With PBEsol, we obtain for A15 Mo$_{3}$Ge an ω$_{log}$ of 22.8 meV, an intrinsic London penetration depth of 42 nm, a clean-limit coherence length of 541 nm, a relative width of the superconducting gap distribution on the Fermi surface of 38 % and a λ⟨ω²⟩ of 268 meV².